Formula	Symmetry	Functional	Energy of mixing from Au and Ag in the Fm-3m structure [meV/atom]
L12 AgAu<sub>3</sub>	Pm-3m	EAM (force field)	-3.974
L10 AgAu	P4/mmm	EAM (force field)	1.001